Calculated properties

2H-BaNiO3, +2% biaxial strain in the (0001) plane | r2SCAN meta-GGA | energy relative to the unstrained structure 7.063 meV atom⁻¹ | half-trace of the in-plane stress tensor (compression negative) 4.097 GPa
Pb4SnSe2Te3 in #160, -1.5% biaxial strain in the (0001) plane | MACE-MPA-0 (machine-learned potential) | energy relative to the unstrained structure 2.543 meV atom⁻¹ | half-trace of the in-plane stress tensor (compression negative) -0.827 GPa
Ge3Si5 in #160, +1.6% uniaxial strain along [0001], other dimensions held | optPBE-vdW | energy relative to the unstrained structure 2.756 meV atom⁻¹ | uniaxial stress (+ tensile, − compressive) 2.586 GPa
tetragonal Cu2CdGeSe4, -1.2% biaxial strain in the (001) plane | DFT (PBEsol) | energy relative to the unstrained structure 1.428 meV atom⁻¹ | half-trace of the in-plane stress tensor (compression negative) -0.856 GPa
h-BN in #194, -0.5% uniaxial strain along [11-20] | DFT-LDA | energy relative to the unstrained structure 0.624 meV atom⁻¹ | uniaxial stress (+ tensile, − compressive) -4.368 GPa
Hg3ZnS2Te2 in #25, +2.4% biaxial strain in the (001) plane | BEEF-vdW | energy relative to the unstrained structure 4.022 meV atom⁻¹ | half-trace of the in-plane stress tensor (compression negative) 0.885 GPa
alpha-Ti, -2.4% biaxial strain in the (10-10) plane | EAM (force field) | energy relative to the unstrained structure 12.38 meV atom⁻¹ | half-trace of the in-plane stress tensor (compression negative) -4.800 GPa
GaAlN2 in #59, -3% biaxial strain in the (100) plane | DFT (PBEsol) | energy relative to the unstrained structure 32.56 meV atom⁻¹ | half-trace of the in-plane stress tensor (compression negative) -20.46 GPa
BiN2F5 in Immm, +1.2% shear strain between [010] and [100] | PET-OMAD-S+D3(BJ) (machine-learned potential) | energy relative to the unstrained structure 0.059 meV atom⁻¹ | τ 0.052 GPa
MgZn2S3 in P3m1, +0.5% biaxial strain in the (0001) plane | PET-OMat-S (machine-learned potential) | energy relative to the unstrained structure 0.419 meV atom⁻¹ | half-trace of the in-plane stress tensor (compression negative) 0.633 GPa
Sr4Ti3O10 in #139, -0.8% biaxial strain in the (110) plane | MACE-MPA-0 (machine-learned potential) | energy relative to the unstrained structure 1.566 meV atom⁻¹ | half-trace of the in-plane stress tensor (compression negative) -2.446 GPa
InGa3N4 in Amm2, +2% biaxial strain in the (001) plane, other dimensions held | PET-OMAD-S (machine-learned potential) | energy relative to the unstrained structure 10.61 meV atom⁻¹ | half-trace of the in-plane stress tensor (compression negative) 6.566 GPa
MgZrIrIn in #216, +3% biaxial strain in the (001) plane, other dimensions held | DFT-LDA | energy relative to the unstrained structure 27.80 meV atom⁻¹ | half-trace of the in-plane stress tensor (compression negative) 8.146 GPa
LiO in #12, -2.4% uniaxial strain along [010] | PET-OMat-S+D3(BJ) (machine-learned potential) | energy relative to the unstrained structure 1.688 meV atom⁻¹ | uniaxial stress (+ tensile, − compressive) -2.306 GPa
LaPbO2Br in I4mm, +2% biaxial strain in the (001) plane, other dimensions held | DFT (PBEsol) | energy relative to the unstrained structure 7.442 meV atom⁻¹ | half-trace of the in-plane stress tensor (compression negative) 2.668 GPa
ScInS3 in #11, +0.75% uniaxial strain along [010] | PET-OMat-S+D3(BJ) (machine-learned potential) | energy relative to the unstrained structure 0.347 meV atom⁻¹ | uniaxial stress (+ tensile, − compressive) 0.611 GPa
Mg2CuAlSe4 in #121, +1.5% biaxial strain in the (100) plane | PET-OMAD-S (machine-learned potential) | energy relative to the unstrained structure 1.854 meV atom⁻¹ | half-trace of the in-plane stress tensor (compression negative) 0.821 GPa
α-SnS, -2% uniaxial strain along [001] | DFT (PBEsol) (remark: doubtful: it relaxed to a cell whose proportions differ from the given one's by over 8%) | energy relative to the unstrained structure 0.790 meV atom⁻¹ | uniaxial stress (+ tensile, − compressive) -0.552 GPa
GeSi2 in Imma, -3% biaxial strain in the (001) plane, other dimensions held | DFT (PBEsol) | energy relative to the unstrained structure 25.21 meV atom⁻¹ | half-trace of the in-plane stress tensor (compression negative) -6.885 GPa
zinc-blende GaN in F-43m, -1.6% biaxial strain in the (001) plane | rMS-RPBEl | energy relative to the unstrained structure 3.683 meV atom⁻¹ | half-trace of the in-plane stress tensor (compression negative) -3.933 GPa
LaCuAl2Ga in I4mm, -1.5% biaxial strain in the (001) plane | MACE-MPA-0 (machine-learned potential) | energy relative to the unstrained structure 3.333 meV atom⁻¹ | half-trace of the in-plane stress tensor (compression negative) -1.853 GPa
velikite (Cu2HgSnS4), +2% uniaxial strain along [110], other dimensions held | r2SCAN meta-GGA | energy relative to the unstrained structure 2.990 meV atom⁻¹ | uniaxial stress (+ tensile, − compressive) 2.223 GPa
InAlPAs in #160, -0.5% biaxial strain in the (0001) plane | DFT (PBEsol) | energy relative to the unstrained structure 0.578 meV atom⁻¹ | half-trace of the in-plane stress tensor (compression negative) -0.751 GPa
HSbS2 in #12, +0.8% biaxial strain in the (010) plane | PBEsol+D3(BJ) | energy relative to the unstrained structure 0.496 meV atom⁻¹ | half-trace of the in-plane stress tensor (compression negative) 0.508 GPa
greenockite (CdS), -0.5% uniaxial strain along [1-100] | r2SCAN meta-GGA | energy relative to the unstrained structure 0.130 meV atom⁻¹ | uniaxial stress (+ tensile, − compressive) -0.234 GPa
MoSi2-type Cr2Al, +0.8% biaxial strain in the (110) plane | MACE-MPA-0 (machine-learned potential) | energy relative to the unstrained structure 1.610 meV atom⁻¹ | half-trace of the in-plane stress tensor (compression negative) 2.493 GPa
InGaP2 in #156, -2.25% uniaxial strain along [1-100], other dimensions held | r2SCAN meta-GGA | energy relative to the unstrained structure 5.152 meV atom⁻¹ | uniaxial stress (+ tensile, − compressive) -3.144 GPa
Cd3Hg2S4Te in #44, +1.5% biaxial strain in the (100) plane | r2SCAN meta-GGA | energy relative to the unstrained structure 3.084 meV atom⁻¹ | half-trace of the in-plane stress tensor (compression negative) 1.205 GPa
Al2BP2As in P3m1, +0.5% biaxial strain in the (0001) plane | DFT-LDA | energy relative to the unstrained structure 0.547 meV atom⁻¹ | half-trace of the in-plane stress tensor (compression negative) 0.995 GPa
Ge2Si in #156, -2.25% biaxial strain in the (0001) plane | Tersoff (force field) | energy relative to the unstrained structure 13.96 meV atom⁻¹ | half-trace of the in-plane stress tensor (compression negative) -4.716 GPa
Ta3NbCo4Ge4 in #215, -0.5% uniaxial strain along [110] | MACE-MPA-0+D3(BJ) (machine-learned potential) | energy relative to the unstrained structure 0.219 meV atom⁻¹ | uniaxial stress (+ tensile, − compressive) -0.917 GPa
B1 ZnO, -1.5% uniaxial strain along [111], other dimensions held | PET-OMat-S (machine-learned potential) | energy relative to the unstrained structure 1.946 meV atom⁻¹ | uniaxial stress (+ tensile, − compressive) -4.062 GPa